PBEsol ΔSCF on r²SCAN+rVV10 geometries run on a-Al₂O₃ (7.2 OH/nm²), surface Al atom (bonded to 5 O, and to O of the adsorbate; 2.0 Å below the adsorbate-free surface's top heavy atom) beside intact adsorbed HCHO, surface coverage 0.90 nm⁻² (remark: one small patch, and a learned potential made the glass; the surface is metastable, as it has a lower form; its calibration, in a metal, may not carry over; at best metastable, as a reacted form is lower) finished: Al 2p3/2 core-level binding energy (CLBE, from the surface's pre-adsorption vacuum level, aligned to one measured peak) = 79.64 eV
PBEsol ΔSCF on r²SCAN+rVV10 geometries run on bare NiAl(110), surface Al atom (bonded to 6 Ni and 4 Al, and to C of the adsorbate; 0.1 Å below the adsorbate-free surface's top heavy atom; one of 2 alike) beside intact adsorbed C2H2, coverage 1.08 per nm² (remark: its lab check passed, but had no case like this; its calibration, in a metal, may not carry over) finished: Al 2p3/2 core-level binding energy (CLBE, Fermi-level reference, aligned to one measured peak) = 72.39 eV